Calculated properties

At the PET-MAD, by classical dynamics at 300 K level, YPt2B (space group P6222) (temperature: 1600) shows a linear CTE at 300 K (MD, universal potential) of 8.8 ppm/K.